{"compound": "Ga₃AgFe₂", "space_group": "P4/mmm, no. 123", "system": "lattice parameters set to Fe₂AgAl₃ values", "method": "HSE03", "DOS within ~0.2 eV of EF [states/eV per atom]": 0.251, "spin polarization near EF [%]": -11.31, "highest spin moment of any atom [Bohr magnetons]": 2.485}
{"compound": "Cu3Ga3Se4Te2", "space_group": "Cm", "method": "HSE06+D3(BJ)", "calculated bandgap [eV]": 0.00}
{"compound": "C₇H₈Se", "space_group": "P2₁, no. 4", "system": "1 GPa", "method": "r2SCAN+D3(BJ)", "remark": "doubtful: two programs disagree under rVV10", "lattice parameter a [Å]": 5.403}
{"compound": "HfZnO₃", "space_group": "Amm2, no. 38", "method": "HSE", "calculated Eg^dir [eV]": 4.488}
{"compound": "Hf2N2BrI", "space_group": "Pmm2", "method": "DFT-LDA", "remark": "doubtful", "hole effective mass (harmonic mean over directions) [m0]": 0.389}
{"compound": "Cd2SnGeP3As", "space_group": "Pm", "method": "OFR2", "remark": "doubtful: it includes the strain energy of another functional's geometry", "ΔE vs. P1 order [meV/atom]": 77.80}
{"compound": "Pt₇GeSi₆", "space_group": "P4/mmm, no. 123", "system": "lattice parameters set to Co₇GeSi₆ values", "method": "r²SCAN", "DOS within ~0.4 eV of EF [states/eV per atom]": 0.225}
{"compound": "C3H5ClN2O", "space_group": "P21/c", "method": "r2SCAN+rVV10", "formation energy from the elements [eV/atom]": -0.26}
{"compound": "Ru2NiCuAl2", "space_group": "P4mm", "system": "at 5 GPa", "method": "DFT-LDA", "DOS within ~0.4 eV of EF [states/eV per atom]": 0.830}
{"compound": "MnC₁₈N₅H₁₆O₄", "space_group": "P1̄, no. 2", "method": "rev-vdW-DF2", "magnetic moment [μ_B/atom]": 0.09}
{"compound": "HfBaSb₂O₈", "space_group": "C2/m, no. 12", "system": "lattice parameters set to BaHfAs₂O₈ values", "method": "DFT-LDA", "calculated bandgap [eV]": 2.42}
{"compound": "CdSnO2", "space_group": "Pmm2", "system": "at 8 GPa", "method": "r2SCAN+rVV10", "V/N [A^3/atom]": 14.8}
{"compound": "NbNO₂F₆", "space_group": "C2/m, no. 12", "system": "1.5 GPa", "method": "rev-vdW-DF2", "V/N [A^3/atom]": 12.8}
{"compound": "C₄H₁₂Cl₂CuN₂₀", "space_group": "P4nc, no. 104", "method": "SevenNet-l3i5+D3(BJ) (machine-learned potential)", "formation energy from the elements [eV/atom]": -0.11}
{"compound": "MgMn4S3Se2", "space_group": "R3m", "method": "GGA-PBEsol", "remark": "not the ground state", "formation energy from the elements [eV/atom]": -0.49}
{"compound": "delafossite CuScO₂", "space_group": "R3̄m, no. 166", "system": "+1.5% equibiaxial strain in (0001)", "method": "HSE", "relative change in the (0001) interplanar spacing [%]": -0.756}